Calculated properties

monoclinic HfO2 (space group P2_1/c), O-site C adjacent to Hf-site Sn (C(O)–Sn(Hf)), 3-coordinate O site, mean O–Hf bond length 2.08 Å, spin-only moments 2 μB (charge 0) and 1 μB (charge -1), charge -1 in a higher-lying local minimum by DD-r2SCAN (remark: one charge is never the lowest (negative U); the spin is unsure; the host also self-traps holes; such values missed their lab check) -> vertical optical emission energy, defect to valence band, charge -1 before capture 2.60 eV, vertical excitation energy from the VBM to the defect level, initial charge state 0 4.78 eV
cubic MgO (space group Fm-3m), O-site C (C(O)), total magnetization (μB): 0 for q = +6, 1 for q = +5 by DFT-r2SCAN (remark: it has rearranged away from the named sites; one charge is never the lowest (negative U); an unsure charge correction; one charge would lose its carrier to a band; such energies were too low in their lab check) -> E_em^vert (e⁻ capture, initial q = +6) 4.47 eV, vertical excitation energy from the VBM to the defect level, initial charge state +6 1.22 eV